Calculated properties

## monolayer PbI2 on Ga(010)
r2SCAN+rVV10 with HSE06 band edges results
remark: this method failed a lab check: a barrier's change between two contacts, against spectra
Schottky barrier to the valence band: 2.632 eV